rev-vdW-DF2 gives the reaction Ir(cod)(Cp)* → Ir(cod)* + (Cp)* on Ir(111) precovered with 7.4 O per nm² (1.61 nm² cell, cod: 1,5-cyclooctadiene) (remark: this method missed its lab check on clean surfaces' barriers; any barrier to entering the layer is left out; DFT didn't follow the whole path) an ETS relative to the gas-phase reactant of 0.28 eV.
r2SCAN+rVV10//rev-vdW-DF2 gives the surface reaction HCHO_ads → HCO_ads + H_ads on Ru(0001) with 5.9 × 10¹⁴ cm⁻² of preadsorbed C₂H₅ (periodic surface cell of 1.02 square nanometres) (remark: the same calculation in rev-vdW-DF2 missed its lab check on clean surfaces' barriers; any barrier to entering the layer is left out) an ETS relative to the gas-phase reactant of -0.78 eV.
optB88-vdW//rev-vdW-DF2 gives (CH₃)₃CNH₂* → CH₃C(CH₂)(CH₃)NH₂* + H* on Mo(110) precovered with 8.0 Cl/nm² (periodic surface cell of 1.12 square nanometres) (remark: the same calculation in rev-vdW-DF2 missed its lab check on clean surfaces' barriers; the barrier may be too high, as the path starts above the reactants' lowest state) an ETS relative to the gas-phase reactant of 1.01 eV and a ΔEa,app (covered − clean), with gas-phase reference states of 1.70 eV.